Computed values

Q: What does r2SCAN+rVV10 give for the reaction SiMe3Cl → SiMe3* + Cl* (SiMe3Cl = chlorotrimethylsilane) on clean Cu(111) surface (supercell area of 0.88 nm²)?
A: The transition-state Bader charge of the reacting Cu atom is -0.01 e, the transition-state Bader charge of the reacting Si atom is 2.65 e and the transition-state Bader charge of the reacting Cl atom is -0.65 e.